* CdS (space group F-43m), (110) surface, 18.7 Å slab, relaxed in the 1×1 cell, cut between atomic planes 2.08 Å apart, with Cd and S outermost on both sides, for the S atom 2.25 Å below the outermost atom: DFT-r2SCAN outward displacement from the ideal bulk position -0.03 Å, in-plane displacement from the bulk position 0.01 Å, QTAIM atomic charge -0.91 e, d$_{min}$(S-Cd) 2.493 Å
* diamond cubic Si (space group Fd-3m), Se on Si's site next to Zn on Si's site, charge +1, spin 1/2, about Cs symmetry, nucleus: Si with 3 Si at 2.32 to 2.35 Å and 1 Zn at 2.40 Å, with the most spin, mean of 2 alike: PBEsol on HSE06 geometries (remark: probably depends on the cell's size) local spin population from Voronoi analysis 0.090 electrons
* initially bare monoclinic WO3(001), after adsorbing 0.9 HBr per nm², 1.08 nm² cell: HSE06//r2SCAN+rVV10 vacuum-level shift ΔE$_{vac}$ from the unmodified surface, with the slab-interior potential as reference 0.21 eV
* single Au adatom at a close-packed step of fcc Co(100): RPBE ΔE(terrace → step foot) -0.181 eV